r²SCAN+rVV10 gives the reaction O-VO(OiPr)2* → O-VO(OH)(OiPr)* + MeCH=CH2 (alkene elimination; following O-H* + VO(OiPr)3 → O-VO(OiPr)2* + iPrOH; the grafted V is bonded to one O of the surface) on α-cristobalite SiO2(101) with 4.9 single silanols per nm² (1.63 nm² cell) (remark: not checked against measurements) an activation barrier of 1.81 eV and a reverse barrier (from the adsorbed products) of 1.04 eV.